First-principles data

With r2SCAN+U+rVV10, we obtain for Ba2MnBr6 (barium manganese bromide) (space group P21/c) a V_zz at the Ba nucleus of 3.41 ×10²¹ V/m², a Ba-site field-gradient asymmetry parameter of 0.98, a modulus of the barium nuclear quadrupole coupling e²Qq/h of 19.4 MHz, a position of the highest-frequency peak in the barium NQR spectrum of 11.2 MHz, a V_zz at the Mn nucleus of 2.15 ×10²¹ V/m² and a Mn-site field-gradient asymmetry parameter of 0.90.
Calculations on ordered Mg0.5Cd0.5Po (space group R3m) with r2SCAN+rVV10 yield a V_zz at the Mg nucleus of 0.084 ×10²¹ V/m², a Mg-site field-gradient asymmetry parameter of 0.00, a modulus of the magnesium nuclear quadrupole coupling e²Qq/h of 0.406 MHz, a position of the highest-frequency peak in the magnesium NQR spectrum of 0.122 MHz, a V_zz at the Cd nucleus of -0.189 ×10²¹ V/m² and a Cd-site field-gradient asymmetry parameter of 0.00.
With r2SCAN+U, we obtain for MnWO3 (manganese tungsten oxide) (space group R-3) a V_zz at the O nucleus of -3.73 ×10²¹ V/m², an O-site field-gradient asymmetry parameter of 0.13, a modulus of the oxygen nuclear quadrupole coupling e²Qq/h of 2.31 MHz and a position of the highest-frequency peak in the oxygen NQR spectrum of 0.691 MHz.
Calculations on Zr2Au2In intermetallic (space group P4/mbm) with r2SCAN yield a V_zz at the Zr nucleus of 8.19 ×10²¹ V/m², a Zr-site field-gradient asymmetry parameter of 0.73, a modulus of the zirconium nuclear quadrupole coupling e²Qq/h of 34.8 MHz, a position of the highest-frequency peak in the zirconium NQR spectrum of 9.64 MHz, a V_zz at the In nucleus of 5.29 ×10²¹ V/m² and an In-site field-gradient asymmetry parameter of 0.00.
Calculations on CuNiMnSe3 (copper nickel manganese selenide) (space group P21/m) with r2SCAN+rVV10 yield a V_zz at the Cu nucleus of 1.49 ×10²¹ V/m², a Cu-site field-gradient asymmetry parameter of 0.42, a modulus of the copper nuclear quadrupole coupling e²Qq/h of 7.90 MHz, a position of the highest-frequency peak in the copper NQR spectrum of 4.06 MHz, a V_zz at the Ni nucleus of 1.82 ×10²¹ V/m² and a Ni-site field-gradient asymmetry parameter of 0.60.
With r2SCAN+rVV10, we obtain for C12H12Dy2N2O16 (space group P-1) a V_zz at the N nucleus of -7.93 ×10²¹ V/m², a N-site field-gradient asymmetry parameter of 0.07, a modulus of the nitrogen nuclear quadrupole coupling e²Qq/h of 3.92 MHz and a position of the highest-frequency peak in the nitrogen NQR spectrum of 3.01 MHz.
Calculations on C24H12I4N2 (space group P-1) with r2SCAN+rVV10 yield a V_zz at the N nucleus of -8.77 ×10²¹ V/m², a N-site field-gradient asymmetry parameter of 0.27, a modulus of the nitrogen nuclear quadrupole coupling e²Qq/h of 4.33 MHz and a position of the highest-frequency peak in the nitrogen NQR spectrum of 3.55 MHz.
Calculations on SrMg2Ni2 intermetallic (space group I4/mmm) with r2SCAN yield a V_zz at the Sr nucleus of 4.49 ×10²¹ V/m², a Sr-site field-gradient asymmetry parameter of 0.00, a modulus of the strontium nuclear quadrupole coupling e²Qq/h of 33.1 MHz, a position of the highest-frequency peak in the strontium NQR spectrum of 5.51 MHz, a V_zz at the Mg nucleus of 0.27 ×10²¹ V/m² and a Mg-site field-gradient asymmetry parameter of 0.00.